Computed values

low-density amorphous InGaZnO₄ (5.53 g/cm³), In atom (bonded to 5 O; to 6 O without the defect; 2.62 Å from the defect) at an O vacancy (charge +2; the missing O was bonded to 2 In and 2 Ga; nearest metals In at 2.3 Å, Ga at 2.5 Å, In at 2.6 Å, Ga at 3.0 Å and Ga at 3.3 Å); LAK on r²SCAN geometries (remark: such values missed their lab check, which had only other elements; a learned potential made the glass); nuclear quadrupole interaction constant C_Q(¹¹⁵In) 141 MHz
α-cristobalite SiO2(101) with 4.9 single silanols per nm², surface O atom (bonded to Si; accepting an H bond from N, accepting an H bond from O; level with the adsorbate-free surface's top heavy atom) beside reacted Zr(NMe2)4 (turned into C8H26N4Zr (with H2 from the slab, on O)), coverage 0.61 per nm²; r²SCAN+rVV10 (remark: other products may be lower); oxygen–silicon bond length 1.57 Å; H···A distance as acceptor A in O–H···A 1.78 Å; H···A distance as acceptor A in N–H···A 1.57 Å